First-principles data

amorphous InGaZnO$_4$ cooled from the melt at 270 K/ps, O atom (bonded to 1 Ga and 2 Zn; 3.01 Å from the defect) at an O vacancy holding one H (charge -1; as H on metal; the missing O was bonded to 2 In and 2 Ga; nearest metals Ga at 2.1 Å, In at 2.4 Å, Ga at 2.4 Å, In at 2.8 Å and In at 3.2 Å) by r2SCAN meta-GGA (remark: such values missed their lab check; a learned potential made the glass; it may ionize in a larger cell; metals trap two of the electrons, and in HSE06 such forms are almost never as stable as charge +1; includes a lasting rearrangement of the glass) => NQCC C_Q for ¹⁷O 4.62 MHz, η$_Q$ 0.44
amorphous phase of In-Ga-Zn-O with 2:1:3 cation stoichiometry, O atom (bonded to 3 In and 1 Zn; 3.03 Å from the defect) at an O vacancy holding two H (charge 0; as two H on metals; the missing O was bonded to 1 In and 2 Zn; nearest metals Zn at 2.2 Å, In at 2.2 Å, Zn at 2.4 Å, In at 2.9 Å and Zn at 3.2 Å) by r2SCAN meta-GGA (remark: such values missed their lab check; a learned potential made the glass) => NQCC C_Q for ¹⁷O 2.52 MHz, η$_Q$ 0.63